Calculated properties

Calculations on gaseous W(CO)5(py) (name: pentacarbonyl(pyridine)tungsten) with ωB97M-V//ωB97X-D3(BJ) (remark: not checked against measurements) yield a vertical EA of 0.51 eV, an EA_adiab of 0.81 eV and an E(neutral) − E(anion) at the anion's equilibrium geometry of 0.93 eV. Calculations on gaseous OsO3F2 (name: difluorotrioxoosmium) with CCSD(T)//ωB97X-D3(BJ) (remark: not checked against measurements; a large triples correction) yield a vertical EA of 3.37 eV.